{"formula": "TiSi2", "sg": "Fddd", "case": "F migration by the interstitial mechanism, with a the shortest axis and c the longest, in the fastest direction, along [100], under 1 bar of F2, as if the solution stayed dilute and no compound formed", "xc": "r2SCAN + harmonic transition-state theory", "remark": "not checked against measurements", "log10 permeability in atoms/(m·s) at 100 °C": 15.4, "log10 permeability in atoms/(m·s) at 400 °C": 16.5, "log10 permeability in atoms/(m·s) at 800 °C": 17.1}